DFT results

- Al2In4B2SbAs7 (Cm): DFT-PBEsol enthalpy of mixing ΔH_mix from the Amm2 end members In2AlBAs4 and In2AlBSb4 14.86 meV atom⁻¹
- Zn2Ni2Ge (P-3m1), (10-10) face, 6.8 Å thick film: DFT (LDA) computed bandgap energy 0.00 eV
- MgZn6O7 (Cm), Ag substituting for Zn (site 3 of 6), 1 in 18: DFT-HSE06 computed gap between the highest occupied and lowest unoccupied levels 1.185 eV, M_tot per cell 1 μB, largest single-site spin moment (m_max) 0.411 μB
- Sr2OTe (P4/nmm): DFT-HSE06 computed largest energy gap near the Fermi level 2.830 eV, computed gap between the highest occupied and lowest unoccupied levels 2.830 eV
- InCuAu2 (I4/mmm), (100) face, 8.3 Å thick film: DFT (LDA) (remark: doubtful: it includes the strain energy of another functional's geometry) γ_surf 1.41 J m⁻²
- PbN3Br (Pnma), (010) face, 6.3 Å thick film: DFT-r2SCAN γ_surf 0.25 J m⁻²
- Ac2SiBr2, isolated sheet: DFT-r2SCAN computed largest energy gap near the Fermi level 0.754 eV, computed gap between the highest occupied and lowest unoccupied levels 0.754 eV
- indium monoantimonide (Cmcm), In-site Ga (site 1 of 2), doped with 16.7% gallium: DFT (LDA) D(E) averaged from about 0.4 eV below to about 0.4 eV above E_F 0.419 states/eV per atom
- Ga2In2B4As5P3 (P1): MACE-MPA-0+D3(BJ) (machine-learned potential) enthalpy of formation 0.01 eV atom⁻¹
- Ni5Ge (C2/m), (100) face, 3.7 Å thick film: DFT-PBEsol D(E) averaged from about 0.2 eV below to about 0.2 eV above E_F 1.380 states/eV per atom, spin polarisation near the Fermi level -60.83 %, largest single-site spin moment (m_max) 0.439 μB
- lanthanum orthotantalate (Cmc21), Ta-site Sc, 1 out of 4: PET-OMat-S (machine-learned potential) substitutional energy 3.86 eV
- Pt2VMoSe8 (P2), neutral Pt vacancy (site 1 of 2), 24-atom supercell: DFT-HSE06 (remark: doubtful: a missing or small moment may come from starting with too little spin, or none) largest single-site spin moment (m_max) 0.011 μB
- HfTi2VSe8 (P2/m): r2SCAN+D3(BJ) cell volume per atom 22.3 A^3/atom
- ZnPtRhSc (F-43m), (110) face, 8.8 Å thick film: vdW-DF2 (remark: doubtful: it includes the strain energy of another functional's geometry) γ_surf 0.97 J m⁻²
- lithium tetraiodogallate (I-4), neutral Li vacancy, 48-site supercell, all Δμ = 0 relative to the elemental phases: DFT-HSE06 (remark: doubtful: it includes the strain energy of another functional's geometry) formation enthalpy 3.94 eV
- Ga2Ti2Y (I4/mmm): DFT-PBEsol D(E) averaged from about 0.2 eV below to about 0.2 eV above E_F 1.054 states/eV per atom, spin polarisation near the Fermi level -5.96 %, Hill shear modulus 46.78 GPa, polycrystalline Young's modulus (Hill) 120.6 GPa, second-order elastic constant C11 117.2 GPa, second-order elastic constant C12 84.34 GPa
- SnV12Ge3 (Pmmm), Ge-site As (site 2 of 2), 1 out of 6: DFT-HSE06 substitutional energy -0.76 eV
- WZnCd2O6 (P21/c), Zn-site In, 1 out of 4: DFT-PBEsol substitutional energy 0.60 eV
- Pd2Ti3 (P4/mmm), (110) face, 6.0 Å thick film: DFT-PBEsol D(E) averaged from about 0.2 eV below to about 0.2 eV above E_F 1.367 states/eV per atom, spin polarisation near the Fermi level 3.63 %, largest single-site spin moment (m_max) 0.596 μB
- ramsdellite titanium(IV) oxide (Pnma): WC computed largest energy gap near the Fermi level 2.551 eV, computed gap between the highest occupied and lowest unoccupied levels 2.551 eV; vs measured: TiO2 (phase not stated): band gap = 3.0 eV (298 K)
- In4PdIrBa2 (Amm2), (010) face, 9.0 Å thick film: DFT-r2SCAN D(E) averaged from about 0.2 eV below to about 0.2 eV above E_F 0.493 states/eV per atom
- Ru2SrGeAs (I4mm), neutral As vacancy, 25-site supercell, all Δμ = 0 relative to the elemental phases: r2SCAN+SOC (remark: doubtful: it includes the strain energy of another functional's geometry) formation enthalpy 4.71 eV
- AlV2N (P63/mmc), (11-20) face, 7.1 Å thick film: DFT-HSE06 D(E) averaged from about 0.2 eV below to about 0.2 eV above E_F 0.458 states/eV per atom
- ZnHgCd2Te4 (Amm2), Zn-site vanadium, 1 out of 4: DFT-r2SCAN cell parameter a 4.626 Å, b lattice parameter 9.118 Å, c lattice constant 12.81 Å, mean distance between the dopant and its 4 nearest neighbours 2.764 Å, relative variation of the volume per atom 0.587 %
- half-Heusler PtTiGe, Ti-site Ru, 1 out of 8: DFT-r2SCAN substitutional energy 4.24 eV
- InPd3 (Pm-3m), Pd-site Sb, 1 out of 24: DFT-HSE06 (remark: doubtful) substitutional energy -1.42 eV
- FeCr3Nb2 (R-3m), Nb-site W, 1 out of 8: DFT-r2SCAN cell parameter a 4.795 Å, c lattice constant 12.32 Å, mean distance between the dopant and its 16 nearest neighbours 2.875 Å, relative variation of the volume per atom -0.837 %
- Ga2TiZr2 (C2/m), Ti-site Sc, 1 out of 7: PET-OMat-S (machine-learned potential) substitutional energy 0.12 eV
- Ga3In2As4Sb (Cm), neutral Ga vacancy (next to 2 As and 2 Sb), 30-site supercell, all Δμ = 0 relative to the elemental phases: r2SCAN+rVV10 (remark: doubtful) formation enthalpy 2.92 eV
- In2MnZr2S6 (C2/m), Pb substituting for In, 1 in 6: MS1 (remark: not the ground state) M_tot per cell 14 μB, largest single-site spin moment (m_max) 4.364 μB
- TaSnTiS6 (Cm), neutral S self-interstitial, 27-atom supercell: v2-sregTM D(E) averaged from about 0.4 eV below to about 0.4 eV above E_F 0.362 states/eV per atom
- Pb3La5Sb (P63/mcm), neutral Sb vacancy, 36-site supercell, all Δμ = 0 relative to the elemental phases: DFT-HSE06 (remark: doubtful: it includes the strain energy of another functional's geometry) formation enthalpy 2.20 eV